Simulation summary

amorphous SiO2 film surface with an areal OH density of 4.1/nm², reaction OH* + iPrOH → OiPr* + H2O (iPrOH = isopropanol), 1.45 nm² slab cell, gas phase at 10 Pa by transition-state theory on optB88-vdW//r2SCAN+rVV10 (remark: r2SCAN+rVV10 missed its lab check on sticking probabilities; one patch of a glass that a learned potential made; the slab has a lower form) → log10 of the site-normalized net reaction rate in s⁻¹ at 150 °C, with competing channels neglected -5.2, log10 of the site-normalized net reaction rate in s⁻¹ at 250 °C, with competing channels neglected -3.9, log10 of the site-normalized net reaction rate in s⁻¹ at 350 °C, with competing channels neglected -3.5, log10 of the site-normalized net reaction rate in s⁻¹ at 450 °C, with competing channels neglected -3.2